DFT results

a-Te0.7Si0.22As0.08 by r2SCAN with HSE06's shift (remark: a learned potential made the glass; this method failed a lab check: Tauc gap, between like materials) -> calculated Tauc bandgap Eg 0.825 eV
a-La0.32Lu0.3Al0.2Hf0.18O1.59 by r2SCAN+rVV10 (remark: a learned potential made the glass) -> high-frequency dielectric constant ε∞ 3.94, static relative permittivity 19.1
Zr0.75Ti0.18Si0.07 amorphous alloy by r2SCAN meta-GGA (remark: a learned potential made the glass) -> mass per unit volume 6.098 g/cm^3, CN_avg 12.097, average bond length 3.120 Å, formation energy -0.014 eV per atom
a-Ge0.44Te0.28Se0.23Sb0.05 by r2SCAN with HSE06's shift (remark: a learned potential made the glass; this method failed a lab check: Tauc gap, between like materials) -> calculated Tauc bandgap Eg 0.600 eV
amorphous silicon oxynitride (SiO1.063N0.624) by r2SCAN+rVV10 (remark: a learned potential made the glass) -> volumetric mass density 2.62 g/cm^3
amorphous Sb32Se63S5 by r2SCAN+rVV10 (remark: a learned potential made the glass) -> harmonic cV at 500 K 0.272 kJ/(kg K), harmonic cV at 600 K 0.273 kJ/(kg K)
amorphous La52Al48 oxynitride with 18% N by r2SCAN+rVV10 (remark: a learned potential made the glass; this method failed its lab check; its conductivities tend to be low) -> AF thermal conductivity at 300 K 0.743 W/mK, heat diffusivity at 300 K 0.356 mm²/s
amorphous La44Ca30Ti26 by r2SCAN meta-GGA (remark: a learned potential made the glass; the alloy has partly unmixed; this method failed its lab check) -> total thermal conductivity at 600 K 8.07 W/mK